Ta2AlC MAX phase; r²SCAN; formation enthalpy: -0.6 eV per atom